Ni(CH2CHCH2)2 adsorbed on Ni-terminated δ-Ni2Si(100) (axes b < a < c) precovered with 4.8 I per nm², 1.05 nm² cell / r2SCAN+rVV10//rev-vdW-DF2 (remark: the same calculation in rev-vdW-DF2 missed its lab check on clean surfaces; close to its periodic image, so may depend on the cell's size; it binds differently on the clean surface) / shift in adsorption energy vs. the clean surface (positive if weaker) 2.17 eV